Within r²SCAN, Ta2PtGa3 in P6_3/mmc, no. 194 is found to have a ΔEf of -0.45 eV atom⁻¹.